DFT results

| Crystal | Symmetry | Functional | Lowest optical phonon at the zone centre (negative if imaginary) [cm⁻¹] |
|---|---|---|---|
| ZnSnO3 | C2/m | DFT (PBE) | 81.43 |
| GeSb2Se4 | R3m | rev-vdW-DF2 | 40.54 |
| PtPdZn2 | Pmmm | DFT (PBEsol) | 97.20 |
| YNbO4 | P2/c | SevenNet-l3i5 (machine-learned potential) | 123.0 |
| WSiC2 | R3m | DFT (PBEsol) | 132.3 |
| Mg2Pt3O8 | R-3m | SevenNet-l3i5 (machine-learned potential) | 117.2 |
| SnGeBi4Se8 | Cm | PET-OMAD-S+D3(BJ) (machine-learned potential) | 38.38 |